First-principles data

Crystal, Space group, System, measured, Method, Result
BaB₄N₅H, "Pnma, no. 62", -, -, PBEsol, crystallographic density Dx 2.97 g/cc
Sc11Hg4B20, P-6m2, -, -, r2SCAN, heat of formation -0.79 eV per atom
CdAgI₃, "R3̄, no. 148", ion: Mn2+, -, "r²SCAN+U, scaled to measurement", r²SCAN+U emission energy Eem of Mn²⁺ 1.83 eV
Al₂ScYO₆, "Pmn2₁, no. 31", -, -, r2SCAN, net spin moment 0.00 Bohr magnetons per atom
Al₆MgAs₄Se₄, "I4̄2m, no. 121", -, -, r²SCAN+rVV10, heat of formation -0.85 eV per atom
BaHg, Pm-3m, (110) surface, -, r2SCAN, work function Φ 2.49 eV
NaNbF6, R-3, -, -, r2SCAN, volume per atom 16.5 Å3/atom
ScS2, C2/m, -, -, r2SCAN, heat of formation -1.76 eV per atom
(C₁₆H₁₇ONSe)(C₁₆H₁₇O₂N), "P1, no. 1", (101̄) surface plane, -, r²SCAN+D4, E_surf 0.14 J/m²
CoMn₄Sb₂, "I4/mcm, no. 140", -, -, r2SCAN, net spin moment 2.30 Bohr magnetons per atom
La5Cu3Ga2Si3BrF, R3m, -, -, r²SCAN+rVV10, crystallographic density Dx 5.93 g/cc; energy above the lowest-energy combination of other phases 25 meV per atom; cohesive energy (E_coh) 4.94 eV per atom; electronic DOS g(EF) 0.50 per eV per atom
Zr₂CuO₅, "P2₁/c, no. 14", -, -, r²SCAN+U+rVV10, heat of formation -3.02 eV per atom
AlGaCuO₄ (110) surface, "P4₁22, no. 91", -, -, r²SCAN+U, E_surf 1.30 J/m²
InLiSiTeSe₃, "P1, no. 1", -, -, HSE06, computed band gap 2.87 eV
ZrHf₂C₃, "P3̄m1, no. 164", -, -, r2SCAN, compression modulus 240 GPa
Ta4Rh3, P6/mmm, -, -, r2SCAN, crystallographic density Dx 15.16 g/cc; energy above the lowest-energy combination of other phases 66 meV per atom; cohesive energy (E_coh) 7.29 eV per atom; electronic DOS g(EF) 0.67 per eV per atom
NiCo₄Ge, "C2/m, no. 12", -, -, r2SCAN, maximum local magnetic moment 2.05 μ_B; μ_0M_s 1.29 T; magnitude of the spin polarisation of the Fermi-level density of states 56 %; min(E_non-FM) − EFM 19.8 meV per magnetic atom
Ti₉Na₂N₁₂, "C2/m, no. 12", -, -, r2SCAN, computed band gap 0.00 eV
Au₆Co₃Mn₁₁, "P4mm, no. 99", -, -, r2SCAN, crystallographic density Dx 11.03 g/cc; energy above the lowest-energy combination of other phases 77 meV per atom; cohesive energy (E_coh) 3.74 eV per atom; electronic DOS g(EF) 0.50 per eV per atom
NaCuSe, P4/nmm, -, -, r2SCAN, optical dielectric constant calculated with r2SCAN 7.16
Hf2TaW3, P63/mmc, (11-20) surface, -, r2SCAN, E_surf 3.01 J/m²
Ba2AuI3, P21/m, (100) surface, -, r2SCAN, IP 5.19 eV
Y3Co8Ge, P63/mmc, (10-10) surface, -, r2SCAN, E_surf 1.50 J/m²
HoLaTl₂O₆, "Pc, no. 7", -, -, r2SCAN, Eb (hydrogenic donor) 16.5 meV; effective Bohr radius of a hydrogenic donor 19.3 Å; ε_static (point-charge screening) 22.5
Ni₆NbSi, "Pm3̄m, no. 221", -, -, PBEsol, shear modulus 104 GPa; elastic modulus 272 GPa
Be₂ZrThSi₂, "P3̄m1, no. 164", -, -, r2SCAN, heat of formation -0.72 eV per atom
MnRbN₂, "Cmce, no. 64", -, -, r2SCAN, maximum local magnetic moment 1.00 μ_B; μ_0M_s 0.00 T; magnitude of the spin polarisation of the Fermi-level density of states 0.00 %; min(E_non-FM) − EFM -11 meV per magnetic atom
Ti₂₄O₄₉, "Amm2, no. 38", -, -, r2SCAN, net spin moment 0.00 Bohr magnetons per atom
Rh₂O₃, "Pbcn, no. 60", -, "Rh2O3 (I, R-3c): band gap 1.4 eV", HSE06, computed band gap 2.54 eV
Sn₃GaAg₇EuTe₄Se₈, "P1, no. 1", -, -, r²SCAN+rVV10, volume per atom 28.5 Å3/atom
MgGeAs₂ (110) surface, "I4̄2d, no. 122", -, -, r2SCAN, IP 5.43 eV
OsZrB, "P6̄2m, no. 189", -, -, r2SCAN, net spin moment 0.00 Bohr magnetons per atom